Relaxed structures from a DFT study of the gas-phase ligand exchange SnH2(CH3)2 + AlH3 → SnH3(CH3) + AlH2(CH3)

They can include metastable forms and fragments. Learned potentials proposed many of the starting structures.

The products' complex (1 Al, 2 C, 11 H and 1 Sn atoms, singlet), relaxed in ωB97X-D3(BJ):
15
pbc="F F F"
Sn -0.865 -1.37 0.908
C 0.408 2.078 -0.78
H -0.468 2.744 -0.707
H 1.254 2.7 -1.121
H 0.21 1.344 -1.579
C -0.215 -1.748 -1.069
H -0.799 -1.144 -1.776
H 0.849 -1.494 -1.164
H -0.359 -2.812 -1.307
H -0.009 -2.158 2.139
H -2.541 -1.659 1.069
Al 0.837 1.231 0.934
H -0.82 0.353 1.246
H 1.722 -0.107 0.904
H 0.796 2.041 2.304

The reactants' complex (1 Al, 2 C, 11 H and 1 Sn atoms, singlet), relaxed in ωB97X-D3(BJ):
15
pbc="F F F"
Sn 0.442 -0.394 0.778
C 0.918 1.635 1.143
H 0.333 2.018 1.991
H 1.987 1.729 1.383
H 0.69 2.232 0.25
C 1.21 -1.239 -1.004
H 1.144 -0.508 -1.82
H 2.26 -1.531 -0.855
H 0.627 -2.13 -1.276
H 0.788 -1.374 2.136
H -1.325 -0.549 0.784
Al -2.214 -0.023 -0.752
H -3.45 0.629 0.007
H -2.329 -1.452 -1.445
H -1.081 0.956 -1.32
